Calculated properties

| crystal | case | method | remark | result |
|---|---|---|---|---|
| free pair of neutral helium and germanium atoms | lowest electronic state found, relative to the separate atoms | scalar-relativistic PBE0 | not checked against measurements | pair potential V(r) at r = 2.2 Å 0.081 eV; pair potential V(r) at r = 2.4 Å 0.024 eV |
| free pair of neutral molybdenum and xenon atoms | lowest electronic state found, relative to the separate atoms | scalar-relativistic Hartree-Fock | not checked against measurements | pair potential V(r) at r = 0.8 Å 662.8 eV; pair potential V(r) at r = 0.9 Å 428.6 eV; pair potential V(r) at r = 1 Å 286.7 eV; pair potential V(r) at r = 1.1 Å 195.2 eV; pair potential V(r) at r = 1.2 Å 134.7 eV; pair potential V(r) at r = 1.3 Å 93.87 eV |
| free pair of neutral chlorine and chromium atoms | lowest electronic state found, relative to the separate atoms | scalar-relativistic r2SCAN | not checked against measurements | pair potential V(r) at r = 1.8 Å -2.220 eV; pair potential V(r) at r = 2 Å -3.642 eV |
| an isolated pair of neutral S and Rb atoms | lowest electronic state found, relative to the separate atoms | scalar-relativistic PBE0 | not checked against measurements | pair potential V(r) at r = 1.8 Å 4.051 eV; pair potential V(r) at r = 2 Å 0.621 eV; pair potential V(r) at r = 2.2 Å -1.181 eV; pair potential V(r) at r = 2.4 Å -2.060 eV |
| free pair of neutral titanium and rubidium atoms | lowest electronic state found, relative to the separate atoms | scalar-relativistic Hartree-Fock | not checked against measurements | pair potential V(r) at r = 0.6 Å 819.4 eV; pair potential V(r) at r = 0.7 Å 509.4 eV; pair potential V(r) at r = 0.8 Å 325.2 eV; pair potential V(r) at r = 0.9 Å 210.0 eV; pair potential V(r) at r = 1 Å 138.7 eV; pair potential V(r) at r = 1.1 Å 93.73 eV |
| free pair of neutral technetium and lead atoms | lowest electronic state found, relative to the separate atoms | scalar-relativistic ωB97M-V | not checked against measurements | pair potential V(r) at r = 0.9 Å 465.9 eV; pair potential V(r) at r = 1 Å 294.8 eV |
| an isolated pair of neutral B and Os atoms | lowest electronic state found, relative to the separate atoms | scalar-relativistic LDA | not checked against measurements; lacks spin-orbit coupling, which matters here | pair potential V(r) at r = 1.3 Å 1.465 eV; pair potential V(r) at r = 1.4 Å -2.279 eV; pair potential V(r) at r = 1.5 Å -4.484 eV |
| free pair of neutral titanium and barium atoms | lowest electronic state found, relative to the separate atoms | scalar-relativistic MP2 | not checked against measurements | pair potential V(r) at r = 0.4 Å 3721.1 eV; pair potential V(r) at r = 0.45 Å 2708.7 eV; pair potential V(r) at r = 0.5 Å 1979.3 eV; pair potential V(r) at r = 0.6 Å 1083.6 eV; pair potential V(r) at r = 0.7 Å 639.4 eV; pair potential V(r) at r = 0.8 Å 404.2 eV |
| free pair of neutral xenon and iridium atoms | lowest electronic state found, relative to the separate atoms | scalar-relativistic r2SCAN | not checked against measurements; lacks spin-orbit coupling, which matters here | pair potential V(r) at r = 2 Å 3.313 eV; pair potential V(r) at r = 2.2 Å 0.916 eV; pair potential V(r) at r = 2.4 Å 0.283 eV; pair potential V(r) at r = 2.6 Å 0.027 eV; pair potential V(r) at r = 2.8 Å -0.137 eV |
| free pair of neutral antimony and barium atoms | lowest electronic state found, relative to the separate atoms | scalar-relativistic CCSD(T) | not checked against measurements | pair potential V(r) at r = 0.45 Å 5098.4 eV; pair potential V(r) at r = 0.5 Å 3753.3 eV; pair potential V(r) at r = 0.6 Å 2081.4 eV; pair potential V(r) at r = 0.7 Å 1248.8 eV; pair potential V(r) at r = 0.8 Å 795.7 eV; pair potential V(r) at r = 0.9 Å 510.2 eV |
| free pair of neutral scandium and lutetium atoms | lowest electronic state found, relative to the separate atoms | scalar-relativistic ωB97M-V | not checked against measurements | pair potential V(r) at r = 0.3 Å 8471.6 eV; pair potential V(r) at r = 0.35 Å 5639.6 eV; pair potential V(r) at r = 0.4 Å 3859.1 eV; pair potential V(r) at r = 0.45 Å 2682.6 eV; pair potential V(r) at r = 0.5 Å 1908.4 eV; pair potential V(r) at r = 0.6 Å 1038.5 eV |
| free pair of neutral sodium and indium atoms | lowest electronic state found, relative to the separate atoms | scalar-relativistic r2SCAN | not checked against measurements | pair potential V(r) at r = 0.2 Å 9777.9 eV; pair potential V(r) at r = 0.25 Å 6010.3 eV; pair potential V(r) at r = 0.3 Å 3960.3 eV; pair potential V(r) at r = 0.35 Å 2763.0 eV; pair potential V(r) at r = 0.4 Å 1982.1 eV; pair potential V(r) at r = 0.45 Å 1432.6 eV |